Q: What does r2SCAN+rVV10 give for Ge₃SiS₈ (113) [P4̄m2]?
A: The surface energy is 0.78 J/m2.

Task: estimate the r2SCAN meta-GGA result for Tc₅BeSi₂ (210) [I4/mcm].
Answer: surface energy 2.55 J/m2

Task: estimate the r2SCAN meta-GGA result for MgCuAs (001) [I4̄c2] (remark: may be polar).
Answer: surface energy 0.84 J/m2

Q: What does r2SCAN+rVV10 give for a (203̄) slab of bismuth oxide (Bi₂O₃) [C2/c]?
A: The surface energy is 0.36 J/m2.

Task: estimate the r2SCAN meta-GGA result for Ba₃Ca₂Ge₂N₆ (110) [C2/m].
Answer: surface energy 0.73 J/m2

Task: estimate the DFT (PBEsol) result for the (111) surface of LiCuSb [F-43m] (another cut).
Answer: surface energy 0.88 J/m2

Q: What does r2SCAN meta-GGA give for PbCd₂TiO₆ (101̄4) [R3]?
A: The surface energy is 0.89 J/m2.

Q: What does r2SCAN meta-GGA give for CaB₂C₁₄ (010) [Cmm2] (remark: may be polar)?
A: The surface energy is 0.55 J/m2.

Q: What does r2SCAN meta-GGA give for BaSbO₃ (111) [Fm3̄m]?
A: The surface energy is 0.28 J/m2.

Task: estimate the r2SCAN meta-GGA result for ScGa₇N₈ (010) [Cm].
Answer: surface energy 2.40 J/m2

Task: estimate the r2SCAN+rVV10 result for BiZnAlS₄ (111) [P4/nnc] (remark: perhaps lowered by a distortion).
Answer: surface energy 0.48 J/m2

Q: What does r2SCAN+U give for TiNb₆V₄O₁₄ (201) [C2/c] (remark: may be polar)?
A: The surface energy is 1.90 J/m2.

Q: What does r2SCAN meta-GGA give for ScCu₂Si₂ (114) [I4/mmm]?
A: The surface energy is 1.61 J/m2.

Task: estimate the r2SCAN+rVV10 result for the (221) surface of SiB4As3 [P-43m].
Answer: surface energy 1.82 J/m2

Task: estimate the r2SCAN meta-GGA result for AlSnF₅ (010) [P2/c].
Answer: surface energy 0.04 J/m2

Q: What does r2SCAN meta-GGA give for L12 PdCu₃ (211)?
A: The surface energy is 1.76 J/m2.

Q: What does r2SCAN meta-GGA give for Li₂MgGa₄ (213̄0) [P6₃/mmc]?
A: The surface energy is 0.77 J/m2.

Q: What does r2SCAN meta-GGA give for Ti₂WB₂C₂ (101̄7) [R3̄m]?
A: The surface energy is 1.85 J/m2.

Task: estimate the r2SCAN meta-GGA result for NaTaO₂ (101̄1) [P6̄m2] (remark: may be polar).
Answer: surface energy 1.74 J/m2

Q: What does r2SCAN+rVV10 give for NaLa₂BiTeSe (0001) [P3̄m1] (remark: may be polar)?
A: The surface energy is 0.79 J/m2.

Q: What does r2SCAN+rVV10 give for Ga₂Se₅ (211) [I4/m]?
A: The surface energy is 0.38 J/m2.

Q: What does r2SCAN meta-GGA give for SnGeTe₂ (101̄7) [P6₃mc] (remark: may be polar)?
A: The surface energy is 0.30 J/m2.

Task: estimate the r2SCAN meta-GGA result for HfNiSi (111) [F4̄3m] (non-spin-polarized).
Answer: surface energy 2.28 J/m2

Q: What does r2SCAN meta-GGA give for NbRhGe (100) [F4̄3m]?
A: The surface energy is 2.47 J/m2.